{"formula": "GeSSe", "case": "2D sheet", "xc": "DFT (PBEsol)", "average nearest-neighbour interatomic distance [Å]": 2.465, "thickness t measured between outermost atomic centres [Å]": 2.893, "a-axis lattice constant [Å]": 3.485, "average Ge-site bond length (6 nearest neighbors) [Å]": 2.479}
{"formula": "InGa2AlSe6", "sg": "R3", "xc": "DFT (LDA)", "calculated energy gap [eV]": 0.0}
{"formula": "Nb3Ru4Ti", "sg": "Cmmm", "case": "[100] axis strained uniaxially by +2%", "xc": "SCAN", "electronic DOS in a window of about ±0.2 eV centered on the Fermi energy [states/eV per atom]": 0.952}
{"formula": "ordered Sr0.5Ca0.5RuO3", "sg": "Amm2", "case": "uniaxial [010] strain of -3%, laterally clamped", "xc": "MACE-MPA-0 (machine-learned potential)", "strain energy Es [meV atom⁻¹]": 9.489, "tension-positive uniaxial stress [GPa]": -8.325}